Calculated properties

We ran r²SCAN+rVV10 on YRu3Si2 in Cccm (remark: the magnetic order is undecided) and found that its site magnetic moment (max.) is 0.39 Bohr magnetons, its saturation magnetization is 0.10 T, its absolute value of the spin polarization at EF is 26 % and its E(lowest non-FM order) − E(FM) is 2 meV per magnetic atom.

When CaIrSi3 in I4mm is calculated with DFT (r2SCAN), the crystal density is 6.08 g/cm³, the formation energy ΔEcp relative to the most competing phases is -5 meV atom⁻¹, the cohesive energy is 5.31 eV/atom and the DOS at EF is 0.37 per eV per atom.

When half-Heusler TiPdSn in F-43m is calculated with DFT (r2SCAN), the crystal density is 7.72 g/cm³, the formation energy ΔEcp relative to the most competing phases is -104 meV atom⁻¹ and the cohesive energy is 4.65 eV/atom.

When K3Mo2O7Br in P6_3/mmc is calculated with r²SCAN+rVV10, the crystal density is 3.29 g/cm³, the formation energy ΔEcp relative to the most competing phases is 98 meV atom⁻¹ and the cohesive energy is 4.91 eV/atom.

When YAlO3 in P6_3cm (temperature: 300) is calculated with Boltzmann equation in PET-MAD, on a structure that the potential relaxed and DFT didn't, the relative coherence contribution to the lattice thermal conductivity at 300 K (BTE, machine-learned potential) is 7.00 %, the 4-phonon scattering normalised by total scattering for heat-transporting modes at 300 K (phonon Boltzmann equation, MLFF) is 3.0 %, the phonon mean-free-path at a normalised accumulated thermal conductivity of 0.5 at 300 K (Peierls–Boltzmann equation, ML interatomic potential) is 32.5 nm, the a-axis lattice thermal conductivity at 300 K (BTE, machine-learned potential) is 7.77 W/(m K), the lattice thermal conductivity along the b axis at 300 K from the Boltzmann transport equation with a machine-learning potential is 7.77 W/(m K) and the c-axis lattice thermal conductivity at 300 K from the Boltzmann transport equation with a machine-learned potential is 11.32 W/(m K). As measured, YAlO3 (orthorhombic, Pnma) has a thermal conductivity of 11 W/(m K) (single crystal, 300 K, undoped).

When LaPdSb in P63mc is calculated with DFT (r2SCAN), the magnetization M is 0.00 μB per atom.

When PbBi2MgTi2O9 in P3c1 is calculated with hybrid DFT (HSE06), the calculated Eg is 3.76 eV.

We ran Boltzmann equation in r²SCAN on NaCl-type SrO and found that its fraction of the phonon thermal conductivity carried by interband tunneling at 600 K (r2SCAN BTE) is 3.00 %, its κph anisotropy ratio (max/min, 600 K, r2SCAN-BTE) is 1.00, its κ_lat along the lowest-conductivity axis (T = 600 K, BTE, r²SCAN) is 5.91 W/(m K), its mean phonon Γ/ω at 600 K (r2SCAN BTE) is 6.80 % and its isotropic average of the lattice thermal conductivity at 600 K at the r2SCAN level is 5.91 W/(m K).

When KTlRe2O8 in P21 is calculated with r²SCAN, of the electrons alone, at long wavelengths, the linear birefringence is 0.045 and the refractive index n is 1.700.

We ran DFT (r2SCAN) on PdSi6As2 in R-3m and found that its formation enthalpy is -0.05 eV/atom.

We ran DFT (r2SCAN) on Li4ZrGa6Al9 in R-3m and found that its calculated Eg is 0.00 eV.

We ran DFT (LDA) on Sc8Co7Rh in Pm-3m and found that its bulk modulus K is 148 GPa.

When In2Ti9N8 in P-3m1 is calculated with DFT (r2SCAN), the formation enthalpy is -1.67 eV/atom.

When LaAlN2 in P2_1/c is calculated with hybrid DFT (HSE06), the calculated Eg is 3.59 eV.

When delafossite CuGaO2 in R-3m is calculated with r²SCAN+U+rVV10, the formation enthalpy is -1.61 eV/atom.

When Sr3PbSeS3 in Pm-3m is calculated with r²SCAN+rVV10, the crystal density is 4.82 g/cm³, the formation energy ΔEcp relative to the most competing phases is 31 meV atom⁻¹ and the cohesive energy is 4.61 eV/atom.

We ran hybrid DFT (HSE06) on Y3Zr9Pt9Au3Sb16 in P1 and found that its calculated min. direct gap is 1.06 eV and its calculated energy gap including spin-orbit interaction is 0.88 eV.

When KYMg2S4 in P-3m1 is calculated with DFT (r2SCAN), the formation enthalpy is -1.89 eV/atom.

We ran hybrid DFT (HSE06) on CuMg5O6 in C2 (temperature: 300) (remark: without scattering by spins) and found that its mean phonon thermal conductivity κph at 300 K for isotopically pure material (Boltzmann transport, HSE06) is 18.36 W/(m K).

When Hf2ZrGeO8 in I-42m is calculated with HSEsol, the magnetization M is 0.00 μB per atom.

We ran DFT (r2SCAN) on the (10-13) surface of Nb3VB8 in P6/mmm and found that its surface energy γ is 2.34 J/m^2.

We ran DFT (r2SCAN) on TlGdTi2O6 in Pmc2_1 (remark: the magnetic order is undecided) and found that its site magnetic moment (max.) is 6.89 Bohr magnetons, its saturation magnetization is 0.00 T and its E(lowest non-FM order) − E(FM) is 0.0 meV per magnetic atom.

We ran DFT (PBEsol) on W2Si3O12 in Cccm and found that its formation enthalpy is -2.50 eV/atom.

When Gd2WO6 in P2_12_12_1 is calculated with DFT (r2SCAN), the bulk modulus K is 142 GPa.

We ran DFT (r2SCAN) on LiNbO3-type ZnTiO3 in R3c and found that its shear elastic modulus is 79 GPa and its Young's modulus of elasticity is 208 GPa.

When the (21-30) Li2IrSi3 surface in P6_3/mmc is calculated with DFT (r2SCAN), the surface energy γ is 1.14 J/m^2.

We ran r²SCAN+rVV10 on YAl3(BO3)3(OH)3 in R3 and found that its crystal density is 3.60 g/cm³ and its cohesive energy is 6.19 eV/atom.

We ran HSE06, on the structure from r²SCAN+U, of the electrons alone, at long wavelengths on NaGdFe2Ti4O12 in P4_2mc and found that its refractive index n is 2.321 and its linear birefringence is 0.073.

When half-Heusler TaFeSb in F-43m is calculated with hybrid DFT (HSE06), the calculated min. direct gap is 2.42 eV.

We ran r²SCAN+rVV10 on the (0001) NaCu3S2 surface in R-3m and found that its surface energy γ is 0.36 J/m^2.

We ran Slack's formula on r²SCAN's elastic constants on BaPbLa2Ga2O8 in P21 and found that its Slack-model lattice thermal conductivity κL at 300 K is 2.4 W/(m K).

When Ga5AsTe4 in R3m is calculated with HSE06+D3, the magnetization M is 0.00 μB per atom.